PBEsol on HSE06 geometries gives an N dangling bond (backed by two Si) (charge -1; 5.1 Å into the amorphous Si3N4 from the interface; nearest its centre are N at 0.0 Å, Si at 1.6 Å and Si at 1.6 Å) in a stack of SiO2-covered Si3N4 (model 2) (remark: atoms' shifts narrowly missed their lab check; one small model of the interface) a change in N 1s binding energy on introducing the defect (initial-state model, single atom, lower in value of 2 kinds of site 2.8 Å from the defect centre) of -0.82 eV, a defect-induced initial-state N 1s binding-energy shift for one atom 2.8 Å from the defect center (higher-valued of 2 site types at that distance) of -0.68 eV, a change in N 1s binding energy on introducing the defect (initial-state model, single atom, lower in value of 2 kinds of site 2.9 Å from the defect centre) of -0.74 eV, a defect-induced initial-state N 1s binding-energy shift for one atom 2.9 Å from the defect center (higher-valued of 2 site types at that distance) of -0.59 eV, a Si 2p ΔBE due to the defect (initial state, single atom, r = 3.2 Å from the defect centre) of -0.62 eV and a N 1s ΔBE due to the defect (initial state, single atom, r = 3.5 Å from the defect centre) of -0.57 eV.
ωB97M-V//ωB97X-D3(BJ) gives gaseous CuCp(PF3) (name: (cyclopentadienyl)(trifluorophosphine)copper) an E(cation, optimized) − E(cation, neutral geometry) of -0.25 eV.
DFT (r2SCAN) gives an O vacancy with added N near the interface of amorphous Al2O3 on amorphous InGaZn4O7 (0.1 Å into the amorphous Al2O3 from interface 1) (remark: one site in one model; a metastable level in HSE06; the glass itself may hold the carrier; the same calculation in HSE06 missed its lab check) a (+1/0) charge transition level above the a-InGaZn4O7 VBM of 0.75 eV and a (0/-1) charge transition level above the a-InGaZn4O7 VBM of 0.60 eV.
DFT (r2SCAN) predicts that S migration by the interstitial mechanism in CuAl2 (I4/mcm) (at the highest saddle for diffusion along [001], S next to 5 Al and 4 Cu) has a net Bader charge of sulfur of -1.82 e and a S Bader volume of 21.8 Å3.
B3LYP-D4/C-PCM with no outer waters gives the [Ru(C2H3N3)(OH)(H2O)4]²⁺ complex in water (octahedral, doublet, ligand bound by 1 ring N, protonated at ring N; ligand, in any protonation state: 1,2,4-triazole) an O–H distance for the bond involving the most positive hydrogen atom of 0.973 angstrom, a zero-point vibrational energy of 470.0 kJ/mol and a coordination number of the Ru center of 6.
harmonic transition-state theory on r2SCAN+rVV10//rev-vdW-DF2 predicts that the reaction Al(C2H5)3* + TiF4* → Al(C2H5)3F* + TiF3* on Al-terminated γ-TiAl(110) (remark: the same calculation in rev-vdW-DF2 missed its lab check on barriers; the energy of spin polarization is rev-vdW-DF2's; a lower minimum than the products' lies just after the saddle; only an estimate, as no saddle converged; the slab's lower magnetic state isn't used) has a log10 of the site-normalized backward rate constant in s⁻¹ at unit coverages, 300 °C of 9.3.
HSE06 on r2SCAN geometries predicts that an O atom (neighbours Ga at 1.92 Å (which has 4 O), Ga at 1.97 Å (4 O), In at 2.26 Å (4 O); 2.54 Å from the defect) at an O vacancy (charge +1; the missing O was bonded to 3 In and 1 Ga; nearest metals In at 1.9 Å, In at 2.1 Å, Ga at 2.4 Å, In at 2.6 Å and In at 3.8 Å) in amorphous ternary oxide containing indium and gallium in a mole ratio of 1 to 1 (remark: a learned potential made the glass; this form is never the stable one in HSE06) has a s-orbital spin population in the atom's PAW sphere of 0.006 electrons and an α minus β p-electron population in the atom's PAW sphere of 0.052 electrons.
rev-vdW-DF2 predicts that the splitting of adsorbed NH2 into adsorbed NH and one hydrogen adatom on the silicon-terminated (10-11) plane of hexagonal MoSi2 has a nitrogen-hydrogen distance in the activated complex (bond being broken) of 1.61 angstrom, a ν‡ (magnitude of the imaginary frequency, fixed slab) of 1304 cm^-1, a q_Bader(ads) at the TS of -1.18 e and a ZPE difference between transition state and initial state of -0.24 eV.